Simulation summary

loss of one H atom from adsorbed CH₃CH₂I to the Mo(110) surface, leaving CH₃CHI* and H*, at a bromine precoverage of 5.3 atoms per nm², supercell area of 1.12 nm² by r2SCAN+rVV10//rev-vdW-DF2 (remark: the same calculation in rev-vdW-DF2 missed its lab check on clean surfaces' barriers; the layer rearranges into a higher form than its reference, and a lower one may exist; the path may rise further; any barrier to entering the layer is left out; only an estimate, as no saddle converged; further bonds break past the saddle; the top lies below the separated reactants or products) => apparent activation barrier, referenced to the gas-phase reactant -0.67 eV
θ-TaN(0001), with a full layer of NH in the places of the next N, Ta atom (in Cl3H2NTa; bonded to N and 3 Cl, and to N of the surface) of the adsorbed product of the step N-TaCl4* + NH2 → N-TaCl3(NH2)* + Cl (earlier: TaCl5 binds at N-H and loses Cl as HCl), adsorption density 1.12 nm⁻² by PBEsol ΔSCF on r2SCAN+rVV10 geometries (remark: not checked against measurements; an idealized termination; the slab is probably too thin, so it may be 0.4 eV off; the product may have lower forms; less sure for a transition metal in a compound) => XPS chemical shift of Ta 4f7/2 vs. Ta bonded to 5 Cl in TaCl₅(g) (adsorbate-free surface work function added) -6.09 eV
CdF₂(111), reaction Cd(CO)* + 2 F* → Cd vacancy + CdF2(CO)(g) at a top Cd atom (originally bonded to 7 F), 1.50 nm² supercell by r2SCAN+rVV10 (remark: not checked against measurements) => E_des of the etch product 4.94 eV
a-InZnO (In:Zn = 2:1), O atom (bonded to 3 In; to 4 In without the defect; 2.61 Å from the defect) at an O vacancy (charge +2; the missing O was bonded to 2 In and 1 Zn; nearest metals Zn at 1.5 Å, In at 2.1 Å, Zn at 2.7 Å, In at 2.9 Å and Zn at 3.1 Å) by HSE06 on r2SCAN geometries (remark: such values missed their lab check; a learned potential made the glass) => NQCC C_Q for ¹⁷O 2.61 MHz
Y-substituted Pbca Hf₀.₇₅Zr₀.₂₅O₂ (antipolar orthorhombic), Y/(all cations) = 12.5%, compensating O vacancy site fraction = 3.12%, σ = 0, single SQS configuration, Hf₂₁Zr₇Y₄O₆₂ by r2SCAN+rVV10 => effective coordination number of O 3.4, mean O bond length 2.141 Å
added Rh atom in a-Y₂Si₂O₇, charge state +2, E_F at midgap, averaged over the lowest-energy site of each cell by r2SCAN+rVV10 on r2SCAN geometries (remark: not checked against measurements; a learned potential made the glass) => E_sol (ref. bulk Rh) 2.80 eV, incorporation energy relative to an isolated Rh atom -2.98 eV
rutile germanium(IV) oxide, F(O)-Ga(Ge), charge 0, atom: Ga with 5 O at 1.87 to 1.94 Å and 1 F at 2.07 Å, part of the defect by r²SCAN => QTAIM atomic charge of Ga in the ground state 2.05 e
bilayer of SnSSe (Se-Sn-S from the bottom) on GaSe midway between AbbA BcA and AbbA CaB stacking, anion positions in capital letters, lowest plane first, strained to remove the lattice mismatch by HSE06-D3(BJ) on r2SCAN+rVV10 geometries (remark: not checked against measurements; sensitive to the layer spacing, which this method didn't relax) => interlayer sliding energy relative to the AbbA BcA registry 23.18 meV per unit cell
a-GaZnO (Ga:Zn = 5:1), O atom (bonded to 3 Ga; 3.38 Å from the defect) at an O vacancy (charge +2; the missing O was bonded to 3 Ga; nearest metals Ga at 1.9 Å, Ga at 2.8 Å, Ga at 2.9 Å, Ga at 3.1 Å and Ga at 3.6 Å) by LAK on r2SCAN geometries (remark: such values missed their lab check; a learned potential made the glass; includes a lasting rearrangement of the glass) => NQCC C_Q for ¹⁷O 5.26 MHz
SiCl₃OH_ads → SiCl₂OH_ads + Cl_ads on silicon-terminated Mo₅Si₃(110) by harmonic transition-state theory on rev-vdW-DF2 (remark: this method missed its lab check on barriers) => log₁₀ of the forward rate constant k_f (s⁻¹) at 200 °C 5.7, log₁₀ of the forward rate constant k_f (s⁻¹) at 300 °C 6.8, log₁₀ of the forward rate constant k_f (s⁻¹) at 400 °C 7.6, log10 k_b (s⁻¹ per site, unit coverages) at 300 °C -6.6, log10 of the reaction probability per gas-surface collision at 300 °C -6.1
reaction Co(Me-amd)2* → Co(Me-amd)* + Me-amd* on Co(0001), Me-amd: N,N'-dimethylacetamidinate by harmonic transition-state theory on RPBE//rev-vdW-DF2 => log10 k_b (s⁻¹ per site, unit coverages) at 300 °C 1.4, log10 of the reaction probability per gas-surface collision at 300 °C -17.6
SiF₂CH₃* dissociation to SiFCH₃* + F* over Si-terminated HfSi(210) (lattice constants b < c < a) by r2SCAN+rVV10//rev-vdW-DF2 (remark: not checked against measurements) => surface reaction energy ΔE, each adsorbate in its own cell -0.12 eV